Computed values

tetragonal Ag₂AlBO₄ (No. 82) | the study of doping limits (r2SCAN, against HSE06's band edges) | n-type doping limit below the conduction-band bottom 0.75 eV | p-type doping limit above the valence-band top -0.10 eV
cubic Ba₆ZrS₈ (No. 225) | the study of doping limits (r2SCAN+rVV10, against HSE06's band edges) | n-type doping limit below the conduction-band bottom 0.17 eV | p-type doping limit above the valence-band top 1.05 eV
Cu2CdGeSe3S (Cm) | the study of doping limits (r2SCAN+rVV10, against HSE06's band edges) | n-type doping limit below the conduction-band bottom 0.37 eV | p-type doping limit above the valence-band top 0.06 eV | lower doping limit 0.06 eV
B-Nb2O5 (C2/c) | the study of doping limits (r2SCAN, against HSE06's band edges) | n-type doping limit below the conduction-band bottom -0.35 eV | p-type doping limit above the valence-band top 1.82 eV | lower doping limit -0.35 eV
orthorhombic SrSnS₃ (No. 62) | the study of doping limits (r2SCAN, against HSE06's band edges) | n-type doping limit below the conduction-band bottom -0.23 eV | p-type doping limit above the valence-band top 0.35 eV
kesterite-type Ag₂ZnGeS₄ | the study of doping limits (r2SCAN+rVV10, against HSE06's band edges) | n-type doping limit below the conduction-band bottom 0.64 eV | p-type doping limit above the valence-band top 0.26 eV | lower doping limit 0.26 eV
Hg4BeSe5 (I-4) | the study of doping limits (r2SCAN, against HSE06's band edges) | n-type doping limit below the conduction-band bottom -0.625 eV | p-type doping limit above the valence-band top -0.06 eV
triclinic CuZn₃InS₅ (No. 1) | the study of doping limits (r2SCAN, against HSE06's band edges) | n-type doping limit below the conduction-band bottom 0.64 eV | p-type doping limit above the valence-band top 0.52 eV | higher doping limit 0.64 eV